Calculated properties

- hexagonal HfN2Nb in P-6m2, No. 187: LDA density of states within about 0.2 eV of the Fermi level 0.397 states/eV per atom, mean Fermi velocity 3.708 10⁵ m/s
- rhombohedral AlBi2O6Sc in R3, No. 146: MACE-MPA-0 (machine-learned potential) bulk modulus 94 GPa